We ran r2SCAN+rVV10 on AuGaO₂ in P6₃/mmc and found that its shear modulus is 60 GPa and its Young's modulus is 163 GPa.
When CsGaSb4 in Pnma (gap: G0W0, wavelength: 589, thickness: 30) is calculated with r2SCAN+rVV10 with independent particles and G0W0's gap, the spread of the onset of absorption between polarisations is 0.33 eV, the absorption coefficient at 589 nm is 5.54 per μm, the limiting solar efficiency of a film 30 nm thick is 8.1 % and the electronic permittivity by independent particles is 10.56.
We ran HSE06 on Sr4SiAs4 in P-43n and found that its calculated least direct gap is 1.73 eV.
When Ni₂Rh₂Ir in C2/m is calculated with r2SCAN+rVV10, the volume is 12.5 Å³/atom.
We ran r2SCAN+U on PtTiO₄(010) surface in Cmmm and found that its work function is 6.34 eV.
We ran r2SCAN+rVV10 on K2Cu3Se3 in P63/mcm and found that its formation energy is -0.62 eV/atom.
We ran r2SCAN on NaAgIn₂S₄ in Imma and found that its density is 5.01 g/cm³, its energy above competing phases is 28 meV/atom and its cohesive energy is 3.38 eV/atom.
We ran the Bethe-Salpeter equation (on r2SCAN's bands) on Hf₂ON₂ in P1 and found that its binding energy of the lowest singlet exciton by the Bethe-Salpeter equation is 0.184 eV and its separation of the lowest singlet from the first that isn't dark is 0.000 meV.
When YAgO₂ in R3̄m is calculated with r2SCANh, the volume is 16.4 Å³/atom.
When Ra₂PbTiO₆ in P4mm is calculated with HSE06, the calculated band gap is 2.10 eV.
When GaAl4 in P-3m1 is calculated with r2SCAN, the bulk modulus is 86 GPa.
When ScTi₄N₅ in R3̄m is calculated with r2SCAN with the coupling to phonons, the Sommerfeld coefficient γ in r2SCAN, with any correction for spin-orbit coupling is 14.64 mJ/(mol K²).
When BaSrV2O6 in P63/mmc is calculated with r2SCAN, the largest atomic moment is 0.82 μB, the magnetisation is 0.19 T, the size of the spin polarisation at Fermi level is 100 % and the lead of parallel spins over the best other order is 32 meV per magnetic atom.
We ran r2SCAN+rVV10 with the gap of HSE06, with independent particles on W₆B₂Se₆S₉ in P31m and found that its highest principal refractive index at 1550 nm is 3.42.
We ran r2SCAN on Ca₃N in R3̄c and found that its shear modulus is 25 GPa and its Young's modulus is 60 GPa.
When pyrite-type CuS₂ (spin-orbit: if heavy) is calculated with r2SCAN, the logarithmic mean energy of the phonons that couple in r2SCAN, with any correction for spin-orbit coupling is 17.9 meV, the London penetration depth without defects in r2SCAN, with any correction for spin-orbit coupling is 55 nm, the coherence length without defects in r2SCAN, with any correction for spin-orbit coupling is 304 nm, the spread of the superconducting gap over the Fermi surface in r2SCAN, with any correction for spin-orbit coupling is 27 % and the product of λ and the phonons' mean square energy in r2SCAN, with any correction for spin-orbit coupling is 272 meV².